According to HSE06 on r2SCAN geometries, an O atom (bonded to 4 In; 2.66 Å from the defect) at an O vacancy holding one H (charge +1; as H on metal; the missing O was bonded to 2 In and 2 Ga; nearest metals Ga at 2.1 Å, In at 2.2 Å, In at 2.2 Å, Ga at 2.4 Å and In at 3.5 Å) in amorphous phase of In-Ga-Zn-O with 3:2:1 cation stoichiometry (remark: such values missed their lab check; a learned potential made the glass) has a quadrupole coupling C_Q of ¹⁷O of -2.02 MHz.
According to optB88-vdW//r2SCAN+rVV10, the reaction [C2H3O2]* + MoF6 → F* + [C2H3O2]MoF5* at a full inhibitor layer of acetic acid (bound by AcOH → C2H3O2* + ½ H2; 5.6 per nm²) on bare (100) face of TiN (1.78 nm² cell) (remark: not checked against measurements) has a reaction energy (from the separated reactants to the adsorbed products) of -1.45 eV.
According to r2SCAN, an O atom (bonded to 2 In, 1 Ga and 1 Zn at 1.95 to 2.26 Å) in amorphous phase of In-Ga-Zn-O with 2:3:1 cation stoichiometry (defect-free, quenched sample 2) (remark: such values missed their lab check; a learned potential made the glass) has a quadrupole coupling C_Q of ¹⁷O of 2.52 MHz and a field-gradient asymmetry η of 0.02.
At the HSE06-D3//r2SCAN+rVV10 level, TiF4 on fluorinated α-Al2O3(0001), bridging F density 15.3 × 10¹⁴ cm⁻² (coverage 0.73 per nm², intact) (remark: not checked against measurements) shows an adsorption energy (negative if bound) of -0.33 eV.
At the DD-RSH-CAM level, Zn on Si's site in 3C-SiC (space group F-43m) shows a distance from the Zn atom to its nearest neighbour, C (charge +1) of 2.07 Å, a displacement of the Zn atom from the lattice site (charge +1) of 0.01 Å, a distance from the Zn atom to its nearest neighbour, C (charge 0) of 1.99 Å, a displacement of the Zn atom from the lattice site (charge 0) of 0.06 Å, a distance from the Zn atom to its nearest neighbour, C (charge -1) of 2.02 Å and a displacement of the Zn atom from the lattice site (charge -1) of 0.09 Å.
At the HSE06 level, a vacancy of O next to a vacancy of Si in Si2N2O (space group Cmc21) (charge 0, spin 1, about C1 symmetry, nucleus: N with 2 Si at 1.69 Å, with the most spin) (remark: the ground state is unsure) shows a net p spin on the atom (in its PAW sphere) of 0.504 electrons.
According to r2SCAN+rVV10, the band of the Si-O stretch of O bonded to In and Si (one mode per cell) at the reacting site after the step O-H* + InMe3 → O-InMe2* + CH4 on α-cristobalite SiO2(101) with 4.9 single silanols per nm² (1.6 nm² cell) (remark: such values missed their lab check in r2SCAN+rVV10; the product may have lower forms) has a harmonic wavenumber of 1016 cm-1 and a harmonic wavenumber with D in place of H of 1018 cm-1.
According to scalar-relativistic MP2, an isolated pair of neutral Kr and Re atoms (lowest electronic state found, head-on collision, by centre-of-mass energy) (remark: not checked against measurements; lacks spin-orbit coupling, which matters here) has a distance of closest approach (at 1 eV) of 2.528 Å, a distance of closest approach (at 3 eV) of 2.130 Å, a distance of closest approach (at 10 eV) of 1.773 Å, a distance of closest approach (at 30 eV) of 1.480 Å and a distance of closest approach (at 100 eV) of 1.184 Å.
At the rev-vdW-DF2 level, Si3H8 adspecies on the Si termination of C54 TiSi2(111) (remark: this method missed its lab check; some starts fell apart, so it may be short-lived) shows an adsorption energy (negative if bound) of -0.80 eV and a formation energy (against SiH4(g) and H2(g)) of -0.64 eV.
At the rev-vdW-DF2 level, the surface-bound H atom on the Al-terminated Al3Ti(110) slab (1.4 H atoms/nm², most stable site) shows a vibrational frequency of H in the fixed host (lowest of three modes) of 723 cm⁻¹, a vibrational frequency of H in the fixed host (middle of three modes) of 818 cm⁻¹ and a vibrational frequency of H in the fixed host (highest of three modes) of 1180 cm⁻¹.
At the PBE0-D3(BJ) on r2SCAN+rVV10 geometries level, the reaction Si-N + H2 → Si-H + H-N of one molecule with one Si-N bond in amorphous SiBCN with 8 at.% H (Si28B24N54C8H10 model) (at one 1.86 Å bond picked for a low transition state, with the attacked Si bonded to 3 N and 1 C, and the leaving N to 3 Si at angles of 107° and 119° to the bond) (remark: not checked against measurements; the glass is a bond-switching model; this glass's gap and easiest reactions may be those of defects) shows an energy of the molecule beside the bond before it reacts (relative to the free gas and the empty glass) of -0.05 eV.
At the B3LYP-D4/C-PCM level, the second intermediate in the aqueous cleavage of the Ge-Si bond of Ge(SiH3)F2-SiH3 (a cluster model of SiGe) by F⁻ (3 further explicit waters, etchant at 1 mol/L, associative path; at this point: adduct) shows a Ge-Si distance (bond to the leaving group) of 2.441 Å, a Ge-O distance (new bond) of 2.377 Å and an angle between the new bond and the bond to the leaving group of 87 degrees.
At the r2SCAN on r2SCAN+rVV10 geometries level, a free-standing (101) slab of nonpolar orthorhombic (Pbcn) ZrO2 with 3 cation layers (indexed on a 5.0 × 5.6 × 5.2 Å cell, bare) (remark: not checked against measurements; the Pbcn crystal isn't quite a minimum; the film left that phase as it relaxed, and what it became depends on the search) shows an excess energy per surface area (mean of both faces, relative to the crystal) of 1.236 J/m², an energy relative to the bulk monoclinic (P21/c) phase of 1168.9 meV per cation and a magnitude of the difference between its faces' vacuum levels of 0.07 eV.
According to r2SCAN+rVV10, perovskite SrTiO3 with 1 Na for Sr and 1 F for O in 4 formula units (lowest arrangement found, stress-free, space group Cm, pseudocubic axes a ≤ b ≤ c) (remark: this method missed its lab check; the cell is polar, so this may be a frozen ferroelectric's response; omits the quantum motion that keeps real SrTiO3 non-polar) has a soft-mode frequency along a of 145 cm-1, a soft-mode frequency along b of 72 cm-1, a soft-mode frequency along c of 187 cm-1, a soft-mode share of the ionic permittivity along a of 0.26, a soft-mode share of the ionic permittivity along b of 0.47 and a soft-mode share of the ionic permittivity along c of 0.20.
According to r2SCAN + T-matrix and Boltzmann transport, Te on Sb's site in zinc-blende GaSb (space group F-43m) (charge +1, no free-carrier scattering, 1e20 defects/cm³) (remark: this method missed its lab check on dopants that give free carriers; the defect's scattering is probably a little low) has a mean phonon-defect scattering rate (0.5 THz) of 0.0065 ns⁻¹, a mean phonon-defect scattering rate (1 THz) of 0.20 ns⁻¹, a mean phonon-defect scattering rate (1.5 THz) of 3.8 ns⁻¹, a mean phonon-defect scattering rate (2 THz) of 6.4 ns⁻¹ and a mean phonon-defect scattering rate (3 THz) of 3.5 ns⁻¹.
At the PBEsol level, pseudomorphic Au/TiN(100) with a clean substrate surface (remark: the same calculation in r2SCAN+rVV10 missed its lab check on wetting; a layer relaxed to another structure in this method) shows an energy per atom to add monolayer 2 from the unstrained bulk metal of 0.18 eV and an energy per atom to add monolayer 3 from the unstrained bulk metal of -0.07 eV.